First-principles data

Q: What does PBEsol give for orthorhombic Ti3BO(010) (Pnma)?
A: The electron work function is 3.47 eV.

Task: estimate the r²SCAN result for the (023) surface of Co3B (Cmcm).
Answer: electron work function 4.84 eV